WSeS (P-3m1, no. 164), -1.2% [1-100] uniaxial strain; GFN1-xTB (tight binding); conduction-band effective mass: 0.58 m0